Li2Be2PAs [P-6m2, #187]
functional: PBEsol
elastic constant C13: 14.42 GPa
elastic constant C33: 47.84 GPa
elastic constant C44: 23.76 GPa
Poisson's ratio (Hill average): 0.194
longitudinal speed of sound in a polycrystal: 6.460 km/s
transverse speed of sound in a polycrystal: 3.980 km/s

ScTlGeBr6 [P312, #149]
functional: PBEsol
elastic constant C13: 12.68 GPa
elastic constant C33: 14.33 GPa
elastic constant C44: 7.84 GPa
Poisson's ratio (Hill average): 0.339
longitudinal speed of sound in a polycrystal: 2.362 km/s
transverse speed of sound in a polycrystal: 1.167 km/s